Computed values

AgAlSe₂ (silver aluminum selenide) (P4̄m2, No. 115), -1.2% biaxial strain in the (001) plane by PBEsol+D3(BJ) -> strain-induced change in total energy 1.327 meV/atom, mean in-plane stress σ_∥ (positive = tensile) -0.714 GPa
chalcopyrite ZnSiN₂, +1% biaxial strain in the (001) plane, other dimensions held by PET-OMAD-S (machine-learned potential) -> strain-induced change in total energy 2.795 meV/atom, mean in-plane stress σ_∥ (positive = tensile) 4.282 GPa
Gd₂Si₂O₇ (C2/m, No. 12), +1.5% biaxial strain in the (100) plane, other dimensions held by MACE-MPA-0 (machine-learned potential) -> strain-induced change in total energy 5.382 meV/atom, mean in-plane stress σ_∥ (positive = tensile) 4.070 GPa
β-WP₂, +4.5% shear strain between [010] and [100] by MACE-MPA-0 (machine-learned potential) -> strain-induced change in total energy 10.18 meV/atom, shear stress 4.961 GPa
Mg₆TiO₈ (magnesium titanium oxide) (Fm3̄m, No. 225), -0.75% uniaxial strain along [001] by MS1 -> strain-induced change in total energy 0.410 meV/atom, tension-positive uniaxial stress -1.570 GPa
Ag2ZnSnS4 (I-42m), +1% biaxial strain in the (001) plane by r2SCAN+rVV10 -> strain-induced change in total energy 0.805 meV/atom, mean in-plane stress σ_∥ (positive = tensile) 0.569 GPa
SiGe7 (P-4m2), -3% uniaxial strain along [110], other dimensions held by PET-OMAD-S (machine-learned potential) -> strain-induced change in total energy 6.881 meV/atom, tension-positive uniaxial stress -3.307 GPa
CsLiGeF₆ (P312, No. 149), +3% biaxial strain in the (0001) plane by DFT-r2SCAN -> strain-induced change in total energy 4.602 meV/atom, mean in-plane stress σ_∥ (positive = tensile) 1.393 GPa
Ca₂PF (Pmmn, No. 59), +3% biaxial strain in the (001) plane, other dimensions held by PBEsol+D3 -> strain-induced change in total energy 16.59 meV/atom, mean in-plane stress σ_∥ (positive = tensile) 4.066 GPa
CaMg₂P₂ (calcium magnesium phosphide) (P3̄m1, No. 164), -1.2% uniaxial strain along [0001] by PBEsol+D3(BJ) -> strain-induced change in total energy 0.860 meV/atom, tension-positive uniaxial stress -1.110 GPa
tetragonal BaMoO₄, +1.6% uniaxial strain along [100] by DFT-PBEsol -> strain-induced change in total energy 0.661 meV/atom, tension-positive uniaxial stress 0.820 GPa
Pb₄SSe₂Te (P2/m, No. 10), +0.8% biaxial strain in the (001) plane by DFT-PBEsol -> strain-induced change in total energy 0.711 meV/atom, mean in-plane stress σ_∥ (positive = tensile) 0.504 GPa
CoNi₅ intermetallic (P4/mmm, No. 123), -1.6% uniaxial strain along [110] by MACE-MPA-0 (machine-learned potential) -> strain-induced change in total energy 1.424 meV/atom, tension-positive uniaxial stress -2.550 GPa
Ge₅SSeTe₃ (Cm, No. 8), -2% biaxial strain in the (001) plane by r2SCAN+SOC -> strain-induced change in total energy 3.539 meV/atom, mean in-plane stress σ_∥ (positive = tensile) -1.122 GPa
CdAs2 (I4122), -1.5% uniaxial strain along [110] by PET-OMat-S (machine-learned potential) -> strain-induced change in total energy 0.832 meV/atom, tension-positive uniaxial stress -0.675 GPa
Cu, +2% uniaxial strain along [110] by GFN1-xTB (tight binding) -> strain-induced change in total energy 1.100 meV/atom, tension-positive uniaxial stress 1.179 GPa